Computed values

Compound & System & Theory & Remark & Stable charge q (E$_F$ at the ML WS$_2$ VBM) [e] & Stable defect charge at E$_C$ − E$_F$ = 0 in 1L WS$_2$ [e] \\
\hline
(V_S + Cl) near the interface of monolayer WS$_2$ with an overlying amorphous HfO$_2$ film & within 1L WS$_2$, 1.5 Å away from interface no. 1 & r²SCAN+rVV10 & one site in one model; shallow levels aren't counted; includes a wider rearrangement of the stack; its depth differs with its charge & 1 & -2 \\